DFT results

[transition-state theory on r2SCAN+rVV10] amorphous SiBCN containing 8 atomic percent hydrogen (modeled as Si28B24N54C8H10), reaction Si-N + H2O → Si-OH + H-N of one molecule with one Si-N bond, attack on Si (linked to 3 N, 1 C) with N leaving (linked to 1 H, 2 Si, at 114° and 128° to the breaking bond), for one representative linkage of 1.71 Å (remark: not checked against measurements; the glass is a bond-switching model; this glass's gap and easiest reactions may be those of defects; the attacked bond doesn't fully break; no tunnelling or back reaction): log10 rate coefficient (s⁻¹, molecule already at the bond, 400 °C) = -4.6, log10 per-bond rate (s⁻¹, equilibrated with 1 bar of gas, 400 °C) = -6.5, log10 rate coefficient (s⁻¹, molecule already at the bond, 900 °C) = 2.2, log10 per-bond rate (s⁻¹, equilibrated with 1 bar of gas, 900 °C) = -1.5
[transition-state theory on r2SCAN+rVV10] non-crystalline Si4O5N2, reaction Si-O + HF → Si-F + H-O of one molecule with one Si-O bond, single typical site: bond length 1.62 Å, Si under attack with 4 O neighbors, departing O with 2 Si neighbors and a bond angle of 131° (remark: not checked against measurements; a learned potential made the glass; may be several orders of magnitude too high; no tunnelling or back reaction): log10 rate coefficient (s⁻¹, molecule already at the bond, 25 °C) = -12.8, log10 per-bond rate (s⁻¹, equilibrated with 1 bar of gas, 25 °C) = -12.8
[transition-state theory on ωB97M-V//PBE0-D3(BJ) with Lindemann falloff] the gas-phase reaction Al(CH3CH(CH2)CH3)2Cp → AlH(CH3CH(CH2)CH3)Cp + CH3C(CH2)CH3 (remark: this method missed its lab check on main-group rates): log10 of the rate constant in s⁻¹ at 300 °C in 100 Pa of N2 = 0.4
[transition-state theory on PBE0-D3(BJ) with Lindemann falloff] gas-phase reaction SiCl(CH3)3 → Si(CH2)(CH3)2 + HCl (remark: the same calculation in ωB97M-V missed its lab check on main-group rates; the saddle lies below the separated products): log10 of the rate constant in s⁻¹ at 300 °C in 100 Pa of N2 = -13.3